DFT results

r2SCAN gives MgNi2Zn (Fm-3m) a calculated E_gap of 0.00 eV.

HSE06 predicts that Ag3Sc3ZrTe8 (R-3m) has a calculated E_gap of 0.62 eV.

HSE06 gives PaRbTe3 (P6_3/mmc) a calculated E_gap of 0.15 eV.

r2SCAN gives FeNb6Ru (I4/mmm) a calculated E_gap of 0.00 eV.

HSE06 predicts that Nb7O13 (P-1) has a calculated E_gap of 0.31 eV.

HSE06 predicts that C12H10O2 (P-1) has a calculated E_gap of 4.09 eV.

HSE06 predicts that C18H16Br2N4 (P2_1/c) has a calculated E_gap of 2.53 eV.

HSE06 gives AsCaCo2N (Cmcm) a calculated E_gap of 0.00 eV.

HSE06 predicts that O8PuTlY2 (Cmmm) has a calculated E_gap of 2.87 eV.

HSE06 gives Br5CdCs2Li (Cmc2_1) a calculated E_gap of 4.13 eV.

r2SCAN gives FeGa (R-3m) a calculated E_gap of 0.00 eV.

HSE06 gives CrF4In (C2/c) a calculated E_gap of 2.03 eV.

r2SCAN gives Tm2CoIn8 (P4/mmm) (remark: 4f levels left out) a calculated E_gap of 0.00 eV.

HSE06 predicts that Au4BaSr (Immm) has a calculated E_gap of 0.00 eV.

r2SCAN gives Ge2IrZr2 (P4/mbm) a calculated E_gap of 0.00 eV.

HSE06 predicts that C10H8O2 (P2_1) has a calculated E_gap of 3.70 eV.